Computed values

harmonic transition-state theory on optB88-vdW//rev-vdW-DF2 predicts that the reaction Ni(dmap)2* → Ni(CH3N(CH3)CH2C(CH3)O)(dmap)* + H* on Ni/Si-terminated NiSi(111) precovered with 3.9 I per nm² (1.54 nm² cell, dmap: 1-dimethylamino-2-propoxide) (remark: the same calculation in rev-vdW-DF2 missed its lab check on clean surfaces' barriers; the saddle has no imaginary mode on a rigid slab; may be too fast, as any rise to the separated fragments isn't counted) has a log10 of the forward rate constant in s⁻¹ (200 °C) of -8.6, a log10 of the forward rate constant in s⁻¹ (300 °C) of -4.7 and a log10 of the forward rate constant in s⁻¹ (400 °C) of -1.9.

harmonic transition-state theory on optB88-vdW//rev-vdW-DF2 gives the elementary step CHCHCCHCHCHCCH* + * → CHCHCCHCHCHCC* + H* on Rh(100) (remark: the same calculation in rev-vdW-DF2 missed its lab check on barriers) a log10 of the forward rate constant in s⁻¹ (200 °C) of 4.7, a log10 of the forward rate constant in s⁻¹ (300 °C) of 6.2, a log10 of the forward rate constant in s⁻¹ (400 °C) of 7.3 and a log10 of the backward rate constant in s⁻¹ (300 °C, per site at unit coverages) of 7.3.